formula & method & total energy change from the initial state [eV] \\
\hline
Si: silicon with 2 Cu and 1 H added, in charge state −1, structure 11902f & r²SCAN & 0.49 \\